Computed values

Crystal  Symmetry  Theory  Remark  Energy relative to the ordered C2221 structure [meV/atom]
LaRuIrAsP  C222, no. 21  DFT-LDA  doubtful: it includes the strain energy of another functional's geometry  7.437
Ga2AlN3  F222, no. 22  HSE06 hybrid DFT  -  1.509